First-principles data

the molecular N2 interstitial defect in a-InGaZnO4 was studied in HISS (remark: a learned potential made the glass; not checked against measurements; a lower hop is often missed; one hop doesn't show how mobile it is), where its scatter (one standard deviation) among sites beside voids of the barrier for the easiest single jump of N2 to another position in charge state 0 equals 1.06 eV.